rev-vdW-DF2 predicts that rubidium palladium selenide (Rb₂Pd₃Se₄) (Fmmm) has an atomic volume of 26.9 Å³ per atom.
Tersoff (force field) gives GeSi3 (Pmma) an atomic volume of 20.6 Å³ per atom.